{"formula": "rhombohedral C2 Ge2 Si3", "sg": "R3m", "xc": "r2SCAN+rVV10", "near-Fermi-level density of states (DOS, window half-width ≈ 0.4 eV) [states/eV per atom]": 0.123}
{"formula": "monoclinic Hg1 Pb1 Te2", "sg": "C2/m", "case": "biaxially strained by -2.4% in the (010) plane", "xc": "LDA (VWN)+SOC", "near-Fermi-level density of states (DOS, window half-width ≈ 0.4 eV) [states/eV per atom]": 0.391}